First-principles data

FNO (P2₁2₁2₁)
functional: optB86b-vdW
formation energy from the elements: -0.56 eV per atom

hexagonal antiperovskite Ba₃NSb
functional: r²SCAN+rVV10
formation energy from the elements: -1.13 eV per atom

InTa3O9 (P21/m)
functional: r²SCAN+rVV10
formation energy from the elements: -2.87 eV per atom

Fe₂Mn₁₃ (P-1)
functional: DFT (r2SCAN)
formation energy from the elements: 0.04 eV per atom

CrRh3 (Pm-3m)
functional: DFT (r2SCAN)
formation energy from the elements: -0.15 eV per atom

GdRhIn2 (Cmcm)
functional: DFT (r2SCAN)
formation energy from the elements: -0.71 eV per atom

AgCdGaTe₃ (I-42d)
functional: r²SCAN+rVV10
formation energy from the elements: -0.36 eV per atom

TaNb2O6 (P21/c)
functional: hybrid DFT (HSE06)
formation energy from the elements: -2.67 eV per atom

BaNiO₆SrW (F-43m)
functional: r²SCAN+U
formation energy from the elements: -2.61 eV per atom

PtSe (P4₂/mmc)
functional: DFT (r2SCAN)
formation energy from the elements: -0.38 eV per atom

AuCa₂In₈ (P4/mmm)
functional: DFT (r2SCAN)
formation energy from the elements: -0.37 eV per atom

Ga₂C₄As₂N₂H₁₆S₇ (C2/c)
functional: r²SCAN+rVV10
formation energy from the elements: -0.33 eV per atom

C₂HfZr₂ (C2/c)
functional: DFT (r2SCAN)
formation energy from the elements: -0.85 eV per atom

Ga₂ScTe₄ (R-3m)
functional: r²SCAN+rVV10
formation energy from the elements: -0.69 eV per atom

U2Ir3Ga (P63/mmc)
functional: DFT (r2SCAN)
formation energy from the elements: -0.75 eV per atom

Ta₈Ti (I4/mmm)
functional: DFT-PBEsol
formation energy from the elements: 0.02 eV per atom

Sc3ZnN (Pm-3m)
functional: DFT (r2SCAN)
formation energy from the elements: -1.10 eV per atom

Ag₂GeMgO₄ (I-4)
functional: DFT (r2SCAN)
formation energy from the elements: -1.48 eV per atom

KAgO (I4/mmm)
functional: DFT (r2SCAN)
formation energy from the elements: -0.90 eV per atom

SrHfTeO6 (P312)
functional: DFT (r2SCAN)
formation energy from the elements: -2.56 eV per atom

Co₆GaMn₅ (Cmmm)
functional: DFT (r2SCAN)
formation energy from the elements: -0.15 eV per atom

InNSm₃ (Pm-3m)
functional: DFT (r2SCAN)
formation energy from the elements: -1.11 eV per atom

antifluorite Na₂O
functional: r²SCAN0
formation energy from the elements: -1.33 eV per atom
measured: formation enthalpy -414.22 kJ/mol (298.15 K)

Ga₃N₃OZn (Pmn2₁)
functional: DFT (r2SCAN)
formation energy from the elements: -0.90 eV per atom

BiGaO₄ (Cmmm)
functional: hybrid DFT (HSE06)
formation energy from the elements: -1.17 eV per atom

PdPt₄Y (F-43m)
functional: DFT (r2SCAN)
formation energy from the elements: -0.75 eV per atom

Pb4HfTi3O12 (I4mm)
functional: hybrid DFT (HSE06)
formation energy from the elements: -2.41 eV per atom

CoPbSi (F-43m)
functional: DFT (r2SCAN)
formation energy from the elements: 0.36 eV per atom

P₂Pt₈Y (C2/m)
functional: DFT (r2SCAN)
formation energy from the elements: -0.71 eV per atom

Ca₄NiO₆ (R-3c)
functional: DFT (r2SCAN)
formation energy from the elements: -2.64 eV per atom

ZrNbSi (I4/mmm)
functional: DFT (r2SCAN)
formation energy from the elements: -0.80 eV per atom

Cd₂OTe (I-42d)
functional: hybrid DFT (HSE06)
formation energy from the elements: -0.70 eV per atom